First-principles data

MnZnCa<sub>3</sub>O<sub>6</sub> [No. 167] was studied in r2SCAN+U, where its Ca-projected mean phonon frequency equals 225 1/cm, its Zn-projected mean phonon frequency equals 166 1/cm, its Mn-projected mean phonon frequency equals 353 1/cm and its O-projected mean phonon frequency equals 401 1/cm. Within r2SCAN+U, BaMnB<sub>2</sub>O<sub>6</sub> [No. 148] is found to have a Ba-projected mean phonon frequency of 96 1/cm, a Mn-projected mean phonon frequency of 343 1/cm, a B-projected mean phonon frequency of 878 1/cm and an O-projected mean phonon frequency of 499 1/cm. Sr2Ga2O5 [Pbca] was studied in r2SCAN meta-GGA, where its average second-order on-site IFC of Sr atoms equals 120 N/m, its average second-order on-site IFC of Ga atoms equals 365 N/m and its average second-order on-site IFC of O atoms equals 199 N/m. MnSr<sub>2</sub>O<sub>3</sub>F [No. 129] (at 300 K) was studied in r2SCAN+U, where its median heat-carrier MFP equals 7.7 nm, its thermal-conductivity-weighted median phonon group velocity equals 3.2 km s⁻¹ and its κ-weighted median phonon relaxation time equals 2.8 ps. Within r2SCAN+SOC, electrons as charge carriers in AlCdCuS<sub>3</sub> [No. 8] is found to have a Seebeck coefficient (1e+18 cm⁻³ doping, 600 K) of -388 μV/K, a Seebeck coefficient (1e+19 cm⁻³ doping, 600 K) of -200 μV/K and a Seebeck coefficient (1e+20 cm⁻³ doping, 600 K) of -67 μV/K. Ta<sub>4</sub>PbO<sub>11</sub> [No. 155] (at 300 K) was studied in r2SCAN meta-GGA, where its a-axis lattice thermal conductivity equals 1.5 W/m-K, its lattice thermal conductivity along the b axis equals 1.5 W/m-K and its κ<sub>lat</sub> (c axis) equals 2.5 W/m-K. Electrons as charge carriers in Nb<sub>2</sub>Sr<sub>2</sub>O<sub>7</sub> [No. 12] was studied in r2SCAN+SOC, where its Seebeck coefficient (1e+18 cm⁻³ doping, 300 K) equals -740 μV/K, its Seebeck coefficient (1e+19 cm⁻³ doping, 300 K) equals -541 μV/K, its Seebeck coefficient (1e+20 cm⁻³ doping, 300 K) equals -342 μV/K and its Seebeck coefficient (1e+21 cm⁻³ doping, 300 K) equals -139 μV/K. Within HSE06+SOC, electrons as charge carriers in CdHg<sub>2</sub>MgS<sub>4</sub> [No. 121] is found to have a Seebeck coefficient (1e+18 cm⁻³ doping, 300 K) of -266 μV/K, a Seebeck coefficient (1e+19 cm⁻³ doping, 300 K) of -102 μV/K and a Seebeck coefficient (1e+20 cm⁻³ doping, 300 K) of -27 μV/K. In<sub>2</sub>Ba<sub>3</sub>P<sub>4</sub> [No. 58] (at 600 K) was studied in r2SCAN+rVV10, where its 50% quantile of the κ<sub>L</sub>-weighted phonon frequency distribution for a 100 nm grain size equals 43 1/cm and its 90% quantile of the κ<sub>L</sub>-weighted phonon frequency distribution for a 100 nm grain size equals 100 1/cm. Within r2SCAN meta-GGA, γ-TaON is found to have a vibrational Helmholtz energy A<sub>vib</sub> at 50 K of 71 meV per atom, a vibrational Helmholtz energy A<sub>vib</sub> at 100 K of 70 meV per atom, a vibrational Helmholtz energy A<sub>vib</sub> at 200 K of 60 meV per atom, a vibrational Helmholtz energy A<sub>vib</sub> at 298 K of 43 meV per atom, a vibrational Helmholtz energy A<sub>vib</sub> at 600 K of -43 meV per atom and a vibrational Helmholtz energy A<sub>vib</sub> at 1000 K of -212 meV per atom. Within r2SCAN+U, ScCoCa<sub>3</sub>O<sub>6</sub> [No. 167] is found to have a specific isochoric heat capacity c<sub>v</sub> at T = 298 K of 0.665 J g⁻¹ K⁻¹. VSb<sub>3</sub>Se<sub>8</sub> [No. 166] (at 300 K) was studied in r2SCAN+rVV10, where its median heat-carrier MFP equals 60 nm, its thermal-conductivity-weighted median phonon group velocity equals 2.3 km s⁻¹ and its κ-weighted median phonon relaxation time equals 23 ps.